DFT results

gas-phase protolysis Nb((CH3)3CN)(N(CH3)2)3 + HCl → Nb((CH3)3CN)(N(CH3)2)2Cl + HN(CH3)2
functional: ωB97X-D3(BJ)
Nb-Cl distance (new bond in the first product): 2.36 Å
Nb-Cl Mayer bond order (new bond in the first product): 0.91
Hirshfeld charge on the Nb in the first product: 0.74 e
H-N distance (new bond in the second product): 1.01 Å
H-N Mayer bond order (new bond in the second product): 0.98